According to HSE06, akimotoite (MgSiO3) (R-3) has a theoretical bandgap energy of 8.14 eV. Experiment gives MgSiO3 (enstatite, Pbca) a band gap of 8.8 eV (300 K, normal-incidence specular reflectance).
At the r²SCAN+rVV10 level, monoclinic C1 Cl1 Y1 (C2/m) shows a volumetric mass density of 3.84 g/cm^3, an energy relative to competing phases of 17 meV per atom, an energy of cohesion of 6.00 eV atom⁻¹ and a N(E_F) of 0.24 per eV per atom.
According to r²SCAN, trigonal Hf2 S1 Tl2 (P-3m1) has a ΔH_f of -0.42 eV atom⁻¹.
According to PBE-D4, Mg-MOF-74 with Mg at 1 of the six metal sites and H on the linker rings has a magnitude of the PH3 adsorption energy of 60.3 kJ mol⁻¹, a density (calc.) of 0.897 g/cm^3, a maximum cavity diameter of 11.8 Å and a limiting pore aperture of 11 Å.
According to r²SCAN, a crystal of CdTe grown at anion share 0 and a temperature of 1000 °C, with lithium doping of 10^20.7 per cm³ (remark: in holes, at the solubility limit) has a log₁₀ of the upper limit on doping in cm⁻³ of 18.31.
According to r²SCAN, tetragonal As1 Nb1 (I41md) has a magnetization M of 0.00 μB/atom.
At the r²SCAN+rVV10 level, the (110) surface of ScRu2Sb (Fm-3m) shows a surface energy γ of 2.13 J m-2.
At the PET-MAD (on structures that it relaxed, not DFT) level, the (001) surface plane of tetragonal Sb1 Y1 Zr1 (I4/mmm) shows a MLIP activation barrier E_a for N2 dissociation from the gas phase at MLIP-optimized geometries of 2.94 eV and a MLIP activation barrier E_a for dissociation of adsorbed N2 at MLIP-optimized geometries of 3.37 eV.
According to r²SCAN+rVV10, the (10-11) surface plane of Ti2InN MAX phase has a surface energy γ of 1.97 J m-2.
At the band alignment in G0W0 (on r²SCAN's bands) level, the (001) surface of UO2(O2) (I4/mmm) shows an IP (G0W0) of 8.87 eV and an EA (G0W0, most stable surface) of 7.32 eV.
According to r²SCAN, trigonal La1 Li3 Sb2 (P-3m1) has a volumetric mass density of 4.80 g/cm^3 and an energy of cohesion of 3.33 eV atom⁻¹.
At the PBEsol level, Si: silicon with 4 O added and 1 Si removed, structure bcf387 shows an energy relative to the starting structure of -1.40 eV.